{"compound": "MgAl2O4 spinel", "space_group": "Fd-3m", "system": "Cu substituting for Mg, 12.5% Cu", "method": "PBEsol+DMFT", "max. long-lived d moment (PM state) [μ_B]": 0.944, "largest equal-time local magnetic moment of any d shell [μ_B]": 0.974}
{"compound": "ThSe2Cl2", "space_group": "C2/m", "system": "isolated sheet, 3 monolayers", "method": "HSE12", "electron band mass [m0]": 1.29}
{"compound": "VAl12", "space_group": "Im-3", "system": "substitutional Ga on the Al site, on 1 of 24 sublattice sites", "method": "r²SCAN", "density of states within about 0.4 eV of the Fermi energy [states/eV per atom]": 0.496}
{"compound": "Co8Si3Ge", "space_group": "Pm", "method": "HSE", "remark": "doubtful: it includes the strain energy of another functional's geometry", "mixing energy relative to Co2Si and Co2Ge in the Pnma structure [meV/atom]": 2.218}